{"formula": "KBiHfS4", "sg": "Pmma", "xc": "DFT (r2SCAN)", "crystal density [g/cm3]": 4.54, "cohesive energy per atom [eV/atom]": 4.36}
{"formula": "SmMg3Rh2Ag2", "sg": "P4/mmm", "xc": "DFT (r2SCAN)", "crystal density [g/cm3]": 7.45, "energy above the convex hull of competing phases [meV atom⁻¹]": 23, "total DOS at the Fermi energy [per eV per atom]": 0.35}
{"formula": "double perovskite Sr2CuIrO6", "xc": "DFT (r2SCAN)", "crystal density [g/cm3]": 7.14, "energy above the convex hull of competing phases [meV atom⁻¹]": -3}
{"formula": "ZnMnCl4", "sg": "Cmcm", "xc": "r2SCAN+U+rVV10", "crystal density [g/cm3]": 3.21, "energy above the convex hull of competing phases [meV atom⁻¹]": 25}
{"formula": "ZrCo2Be2", "sg": "I4/mmm", "xc": "DFT (r2SCAN)", "crystal density [g/cm3]": 6.45, "cohesive energy per atom [eV/atom]": 4.76, "total DOS at the Fermi energy [per eV per atom]": 0.231}
{"formula": "SrAg3(PO4)2", "sg": "C2/m", "xc": "DFT (r2SCAN)", "crystal density [g/cm3]": 5.48, "energy above the convex hull of competing phases [meV atom⁻¹]": 41, "cohesive energy per atom [eV/atom]": 4.70}
{"formula": "LiIn2AlCl6", "sg": "P-3m1", "xc": "r2SCAN+rVV10", "crystal density [g/cm3]": 3.32, "energy above the convex hull of competing phases [meV atom⁻¹]": 20, "cohesive energy per atom [eV/atom]": 3.43}
{"formula": "RbRh2As2", "sg": "I4/mmm", "xc": "r2SCAN+rVV10", "crystal density [g/cm3]": 6.63, "energy above the convex hull of competing phases [meV atom⁻¹]": -124, "cohesive energy per atom [eV/atom]": 4.41, "total DOS at the Fermi energy [per eV per atom]": 0.29}